Simulation summary

AlN, zinc-on-aluminum substitution adjacent to a hafnium-on-aluminum substitution, charge -1, spin 1/2, about Cs symmetry, nucleus: Zn with 4 N at 2.00 to 2.05 Å, part of the defect, 3.05 Å from the atom with the most spin by DD-PBE0 on HSE06 geometries (remark: the isotropic part lacks core polarization) => ⁶⁷Zn Fermi contact parameter a -0.15 MHz, ⁶⁷Zn dipolar hyperfine coupling T (A∥ = a_iso + 2T) 0.07 MHz
ZnGaInO4 [P2/m], technetium-on-gallium substitution, Ga and Zn ordered in rows, charge +1, spin 3/2, about Cs symmetry, nucleus: Zn with 4 O at 1.96 to 2.02 Å, 3.41 Å from the atom with the most spin, mean of 2 alike by HSE06 hybrid DFT (remark: the isotropic part lacks core polarization) => ⁶⁷Zn Fermi contact parameter a 4.21 MHz, ⁶⁷Zn dipolar hyperfine coupling T (A∥ = a_iso + 2T) 0.31 MHz
corundum (Al2O3), hydrogen interstitial adjacent to a zinc-on-aluminum substitution, charge +1, spin 1/2, about C1 symmetry, nucleus: Zn with 4 O at 1.83 to 2.23 Å and 1 H at 2.03 Å, part of the defect, 2.59 Å from the atom with the most spin by DD-PBE0 on HSE06 geometries (remark: the isotropic part lacks core polarization) => ⁶⁷Zn Fermi contact parameter a -8.65 MHz, ⁶⁷Zn dipolar hyperfine coupling T (A∥ = a_iso + 2T) 1.07 MHz
wurtzite ZnO [P63mc], Ag on Zn's site next to Na on Zn's site, charge 0, spin 1, about Cs symmetry, nucleus: Zn with 4 O at 1.95 to 2.01 Å, 3.25 Å from the atom with the most spin, mean of 2 alike by r2SCAN on HSE06 geometries (remark: the isotropic part lacks core polarization) => ⁶⁷Zn Fermi contact parameter a -5.82 MHz, ⁶⁷Zn dipolar hyperfine coupling T (A∥ = a_iso + 2T) -0.82 MHz
rutile SnO2 [P42/mnm], Ta on Sn's site next to Zn on Sn's site, charge 0, spin 1/2, about Cs symmetry, nucleus: Zn with 5 O at 2.01 to 2.27 Å, part of the defect, 2.27 Å from the atom with the most spin by PBEsol on HSE06 geometries (remark: the isotropic part lacks core polarization) => ⁶⁷Zn Fermi contact parameter a -7.09 MHz, ⁶⁷Zn dipolar hyperfine coupling T (A∥ = a_iso + 2T) -0.10 MHz
monoclinic Ga2O3, zinc-on-gallium substitution adjacent to an indium-on-gallium substitution, charge 0, spin 1/2, on the Ga site with 4 O at a mean 1.84 Å and the Ga site with 6 O at a mean 2.00 Å, about Cs symmetry, nucleus: Zn with 4 O at 1.88 to 2.02 Å, part of the defect, 2.02 Å from the atom with the most spin by DD-PBE0 on HSE06 geometries (remark: the isotropic part lacks core polarization) => ⁶⁷Zn Fermi contact parameter a -19.2 MHz, ⁶⁷Zn dipolar hyperfine coupling T (A∥ = a_iso + 2T) 3.11 MHz
rutile GeO2 [P4_2/mnm], zinc-on-germanium substitution, charge 0, spin 1, about Cs symmetry, nucleus: Zn with 6 O at 1.94 to 2.09 Å, part of the defect, 2.09 Å from the atom with the most spin by r2SCAN on HSE06 geometries (remark: the isotropic part lacks core polarization) => ⁶⁷Zn Fermi contact parameter a -24.8 MHz, ⁶⁷Zn dipolar hyperfine coupling T (A∥ = a_iso + 2T) 8.30 MHz
diamond cubic Si [Fd-3m], Zn on Si's site next to interstitial Ni, charge 0, spin 1, about C3v symmetry, nucleus: Zn with 4 Si at 2.26 to 2.52 Å and 1 Ni at 2.30 Å, part of the defect, 2.3 Å from the atom with the most spin by DD-PBE0 on HSE06 geometries (remark: the ground state is unsure; the isotropic part lacks core polarization) => ⁶⁷Zn Fermi contact parameter a -4.85 MHz, ⁶⁷Zn dipolar hyperfine coupling T (A∥ = a_iso + 2T) -3.58 MHz